| Crystal | Symmetry | System | Functional | Result |
|---|---|---|---|---|
| BaZn6Si2 | P4/mmm | Cd substituting for Zn (12-fold site), 1 in 24 | GGA-PBEsol | electronic density of states near the Fermi level (within about 0.4 eV) 0.267 states/eV per atom |
| ordered SnS1.5Te0.5 | P3m1 | Bi atom occupying a Te lattice site (Bi_Te), 1/4 substitution | r2SCAN+D3(BJ) | substitution energy 0.15 eV |
| Cu2CrSe4 | I-42m | two-dimensional structure, 3-layer | HSE | electron affinity χ 4.52 eV |
| AgCu5 | P4/mmm | - | r²SCAN | volume 12.5 Å^3/atom |
| LaPtNi4 | Cmmm | - | r2SCAN+rVV10 | theoretical band-gap energy 0.00 eV |
| Co4Zn | I4/m | - | r²SCAN | electronic density of states near the Fermi level (within about 0.2 eV) 0.682 states/eV per atom; spin polarization near the Fermi level -59.19 %; highest spin moment of any atom 1.837 μ_B |
| Mg4Pd5Cu | P4/mmm | Au atom occupying a Pd lattice site (Au_Pd) (next to 4 Cu, 4 Mg and 6 Pd), 1/20 substitution | vdW-DF2 | substitution energy 0.30 eV |
| TiVO4 (100) | I4_1md | d_slab = 9.7 Å | GGA-PBEsol | total magnetic moment per atom 0.17 μB per atom |